DFT results

Fm-3m Rb2O(111) on R-3c RhF3(0001); r2SCAN+rVV10; work of separation (WoS) 2.45 J m⁻²; shortest nearest-neighbor distance across the interface 1.94 Å; interface dipole potential step ΔV -4.37 eV